| formula | symmetry | system | theory | lowest optical-branch frequency at the BZ center (negative for an imaginary mode) [1/cm] |
|---|---|---|---|---|
| δ-WN | #187 | +2% equibiaxial strain in (0001) | CHGNet 0.3.0 (machine-learned potential) | 313.0 |